Simulation summary

Calculations on Co (space group P6_3/mmc) (in shear on (10-10) along [-12-10], other stresses relaxed) with PBEsol yield a smallest cobalt–cobalt separation at maximum stress between atoms that were neighbours at zero strain of 2.38 angstrom and a max. Co-Co interatomic distance at max. stress (zero-strain neighbor list) of 2.63 angstrom.